Computed values

GaZnRh [C2/m, #12] was studied in r²SCAN, where its spectral width of the hyperbolic regime equals 0.00 eV and its mean imaginary dielectric constant ε₂ due to interband transitions at wavelengths of 800 to 2500 nm equals 34. Within r²SCAN, In₃AgY₄ [P4/mmm, #123] is found to have a spectral width of the hyperbolic regime of 0.00 eV and a mean imaginary dielectric constant ε₂ due to interband transitions at wavelengths of 800 to 2500 nm of 31. Within r²SCAN, Mo₅WV₆ [Immm, #71] is found to have a spectral width of the hyperbolic regime of 0.00 eV and a mean imaginary dielectric constant ε₂ due to interband transitions at wavelengths of 800 to 2500 nm of 32. Zn₂PtNi [I4/mmm, #139] was studied in r²SCAN, where its spectral width of the hyperbolic regime equals 0.00 eV and its mean imaginary dielectric constant ε₂ due to interband transitions at wavelengths of 800 to 2500 nm equals 20. Sn₃InMg₂ [Cmmm, #65] was studied in r²SCAN, where its spectral width of the hyperbolic regime equals 0.00 eV and its mean imaginary dielectric constant ε₂ due to interband transitions at wavelengths of 800 to 2500 nm equals 61. Within r²SCAN, Al₇Ag₂Mg₃ [R3̄m, #166] is found to have a spectral width of the hyperbolic regime of 0.00 eV and a mean imaginary dielectric constant ε₂ due to interband transitions at wavelengths of 800 to 2500 nm of 65. Within r²SCAN, Rh₁₂Mg₂B₇ [P6̄, #174] is found to have a spectral width of the hyperbolic regime of 0.00 eV and a mean imaginary dielectric constant ε₂ due to interband transitions at wavelengths of 800 to 2500 nm of 51. Pt₄ScCa₂Si₃ [P4̄m2, #115] was studied in r²SCAN, where its spectral width of the hyperbolic regime equals 0.00 eV and its mean imaginary dielectric constant ε₂ due to interband transitions at wavelengths of 800 to 2500 nm equals 38. Nb₂Ti [C2/m, #12] was studied in r²SCAN, where its spectral width of the hyperbolic regime equals 0.00 eV and its mean imaginary dielectric constant ε₂ due to interband transitions at wavelengths of 800 to 2500 nm equals 66. Within r²SCAN, AgPd₂La₂ [P4/mbm, #127] is found to have a spectral width of the hyperbolic regime of 0.00 eV and a mean imaginary dielectric constant ε₂ due to interband transitions at wavelengths of 800 to 2500 nm of 37. Within r²SCAN, In₅PdNiSr [Imm2, #44] is found to have a spectral width of the hyperbolic regime of 0.00 eV and a mean imaginary dielectric constant ε₂ due to interband transitions at wavelengths of 800 to 2500 nm of 42. Within r2SCAN+rVV10, CsIr2Sb2 [I4/mmm] is found to have a spectral width of the hyperbolic regime of 0.08 eV and a mean imaginary dielectric constant ε₂ due to interband transitions at wavelengths of 800 to 2500 nm of 4.4.